Computed values

LDA gives TaWNiAl [F4̄3m] a density of states within about 0.2 eV of the Fermi level of 0.668 states/eV per atom and a mean Fermi velocity of 2.130 10⁵ m/s. r²SCAN predicts that calcium iridate (CaIrO₃) [P6₃22] (external pressure of 2 GPa) has a density of states within about 0.2 eV of the Fermi level of 0.536 states/eV per atom. r²SCAN predicts that IrPt₃Cu₂Al₃ [Pmm2] has a density of states within about 0.2 eV of the Fermi level of 0.416 states/eV per atom. LDA gives B2 rhodium aluminide ((110) in-plane biaxial strain of +2%) a density of states within about 0.2 eV of the Fermi level of 0.342 states/eV per atom and a mean Fermi velocity of 4.978 10⁵ m/s. LDA predicts that Zr₆PtSe₂ [P6̄2m] has a density of states within about 0.2 eV of the Fermi level of 0.534 states/eV per atom. LDA (VWN) predicts that delta′-dititanium nitride has a density of states within about 0.2 eV of the Fermi level of 0.435 states/eV per atom. r²SCAN gives Sc₃CoCd [P6₃/mmc] a density of states within about 0.2 eV of the Fermi level of 1.123 states/eV per atom. r²SCAN gives Ti₅Li₃ [P4/mmm] a density of states within about 0.2 eV of the Fermi level of 0.816 states/eV per atom, a shear modulus (Hill average) of 11.86 GPa, a Young's modulus (Hill average) of 32.83 GPa, an elastic constant C11 of 102.0 GPa, an elastic constant C12 of 29.44 GPa and an elastic constant C13 of 26.53 GPa. HSE gives HfTaMo₂Ge₂ [P4mm] a density of states within about 0.2 eV of the Fermi level of 0.537 states/eV per atom. rev-vdW-DF2 predicts that TiZrPtS₆ [P3m1] (external pressure of 3 GPa) has a density of states within about 0.2 eV of the Fermi level of 0.183 states/eV per atom. GGA-PBEsol predicts that Ni₅S [P1̄] (lattice parameters set to Pd₅S values) (remark: doubtful: the cells may differ in a second way, such as a distortion that only some of them made, so their differences needn't come from the stated change) has a density of states within about 0.2 eV of the Fermi level of 1.716 states/eV per atom, a spin polarisation near the Fermi level of -43.82 % and a largest spin moment on one atom of 0.491 μB. GGA-PBEsol gives hcp Fe [P63/mmc] a density of states within about 0.2 eV of the Fermi level of 1.167 states/eV per atom and a mean Fermi velocity of 3.709 10⁵ m/s. revTPSS gives BaAuSn3 [I4mm] (-1% biaxial strain in the (001) plane) a density of states within about 0.2 eV of the Fermi level of 0.256 states/eV per atom. HSE predicts that HfRh₂Cu [P4/mmm] has a density of states within about 0.2 eV of the Fermi level of 0.410 states/eV per atom and a mean Fermi velocity of 5.556 10⁵ m/s. PBEsol+SOC gives UPt₅Al₂ [I4/mmm] a density of states within about 0.2 eV of the Fermi level of 1.045 states/eV per atom, a largest spin moment on one atom of 1.485 μB and a largest orbital moment on one atom, in size of 2.071 μB. GFN1-xTB (tight binding) predicts that NbW₂S₅Te [Cm] ((010) in-plane biaxial strain of -1.5%) has a density of states within about 0.2 eV of the Fermi level of 0.726 states/eV per atom, an energy relative to the unstrained cell of 3.191 meV/atom and a mean in-plane stress, positive in tension of -2.074 GPa. r2SCAN+rVV10 gives TaAu₃ [Pmmn] a density of states within about 0.2 eV of the Fermi level of 0.306 states/eV per atom. r²SCAN gives Ru5Si3 [Cmmm] a density of states within about 0.2 eV of the Fermi level of 0.592 states/eV per atom, a spin polarisation near the Fermi level of -36.08 % and a largest spin moment on one atom of 1.005 μB. r2SCAN+rVV10 predicts that Mo5Ru3Ni2 [Cm] (at 5 GPa) has a density of states within about 0.2 eV of the Fermi level of 0.874 states/eV per atom. vdW-DF-C09 gives La₂CoSiGe [Cm] (-2.4% [100] uniaxial strain) a density of states within about 0.2 eV of the Fermi level of 0.790 states/eV per atom. revTPSS predicts that TiPdNi4 [F-43m] has a density of states within about 0.2 eV of the Fermi level of 1.024 states/eV per atom. GGA-PBEsol gives Y₃Zn₄Al₂ [C2/m] a density of states within about 0.2 eV of the Fermi level of 0.653 states/eV per atom. LDA predicts that Ti2Co3NiSiGe3 [P1] (+1% uniaxial strain along [100]) has a density of states within about 0.2 eV of the Fermi level of 0.792 states/eV per atom. v2-sregTM predicts that Pt₃Ir₂Co₅ [P3m1] has a density of states within about 0.2 eV of the Fermi level of 1.057 states/eV per atom, a spin polarisation near the Fermi level of -20.09 % and a largest spin moment on one atom of 1.917 μB.